[LAK on r²SCAN geometries] a-InGaZnO4 at a low density of 5.24 g/cm³, O atom (bonded to 3 In; 2.70 Å from the defect) at an O vacancy holding one H (charge +1; as H on metal; the missing O was bonded to 2 In and 1 Ga; nearest metals In at 2.0 Å, Ga at 2.0 Å, In at 2.1 Å, Ga at 3.0 Å and In at 3.5 Å) (remark: such values missed their lab check; a learned potential made the glass): ¹⁷O quadrupolar coupling constant C_Q = 5.46 MHz